| Crystal | Space group | Functional | Result |
|---|---|---|---|
| sodium lithium tantalum sulfide Na5Li4Ta3S12 | No. 13 | r²SCAN, of the electrons alone, at long wavelengths | RI 2.400; refractive index anisotropy (Δn) 0.373 |
| lithium cadmium tin sulfide Li2CdSnS4 | No. 121 | r²SCAN | ε∞ 4.69; min ω_opt(Γ) 72 cm-1; highest zone-centre vibrational frequency including the LO shift 416 cm-1 |